Computed values

At the LDA level, Sb on the Sn site (site 2 of 2) in SnSiO4 in P2 (site fraction 1/6) (remark: doubtful: it includes the strain energy of another functional's geometry) shows a ΔE_sub of 1.99 eV.
At the MACE-MPA-0 (machine-learned potential) level, Re substituting for Mo in WMoGeSi3 in P4mm (1 in 4) shows a ΔE_sub of 0.46 eV.
According to PBE+D2, Cl substituting for N in rock-salt TiN in Fm-3m (1 in 16) (remark: doubtful: it includes the strain energy of another functional's geometry) has a ΔE_sub of 3.89 eV.
At the r²SCAN level, Hg substituting for Ga in In2GaAlAs4 in R3m (1 in 4) (remark: doubtful: it includes the strain energy of another functional's geometry) shows a ΔE_sub of 1.60 eV.
At the MACE-MPA-0 (machine-learned potential) level, Br on the S site in wurtzite cadmium sulfide (site fraction 1/24) shows a ΔE_sub of -0.07 eV.
At the PBEsol level, S on the P site in tungsten phosphide (WP) in P-6m2 (site fraction 1/18) shows a ΔE_sub of 0.82 eV.
At the r²SCAN level, C on the N site in InBNSb in R3m (site fraction 1/7) shows a ΔE_sub of 1.10 eV.
At the MACE-MPA-0+D3(BJ) (machine-learned potential) level, I on the Se site (site 1 of 3) in Sn4S5Se3 in P1 (site fraction 1/6) shows a ΔE_sub of -0.30 eV.